Simulation summary

| crystal | space group | system | method | remark | result |
|---|---|---|---|---|---|
| Zr2TaNbO8F2 | P2 | +0.75% biaxial strain in the (001) plane | PET-OMAD-S (machine-learned potential) | without LO-TO splitting | top optical phonon 880 cm-1 |
| TaVWRu | P4mm | - | HSE06 | without LO-TO splitting | top optical phonon 324 cm-1 |
| La2Ni2Ga | Immm | on the lattice of Y2Ni2Ga | HISS | - | density of states within about 0.2 eV of the Fermi level 0.465 states/eV per atom |
| orthorhombic Ta₃Ir₆CuAu₂ | Immm, #71 | - | MACE-MPA-0 (machine-learned potential) | - | bulk modulus 280 GPa |